First-principles data

Within DFT-PBE, GdOBr (space group Pmmn, No. 59) is found to have a crystallographic density Dx of 5.03 g cm⁻³, an energy above the lowest-energy combination of other phases of 59 meV atom⁻¹ and a cohesive energy of 5.57 eV per atom.